Computed values

HSE06 (partly with r2SCAN force constants) + T-matrix and Boltzmann transport predicts that Be on the Ga site in monoclinic Ga<sub>2</sub>O<sub>3</sub> (Ga tetrahedral site, q = -1, defect density 1e20 cm⁻³, without phonon–carrier scattering) (remark: the same calculation in r2SCAN missed its lab check on dopants that give free carriers; the defect's scattering is probably a little low; the change in the bonds probably reaches beyond the atoms calculated) has a mean phonon-defect scattering rate from the force-constant change alone (1.5 THz) of 0.56 ns⁻¹, a mean phonon-defect scattering rate from the force-constant change alone (2 THz) of 2.9 ns⁻¹, a mean phonon-defect scattering rate from the force-constant change alone (3 THz) of 29 ns⁻¹, a mean phonon-defect scattering rate from the force-constant change alone (4 THz) of 55 ns⁻¹ and a mean phonon-defect scattering rate from the force-constant change alone (6 THz) of 41 ns⁻¹.